Calculated properties

According to r2SCAN+rVV10, the (100) surface plane of galena (PbS) (Fm-3m) (PbS termination above PbS) has a surface energy of 0.38 J/m^2.
According to r2SCAN+rVV10, the Rb2CuBr2Cl2(100) surface (Cmce) (Br termination above Rb) has a surface energy of 0.14 J/m^2.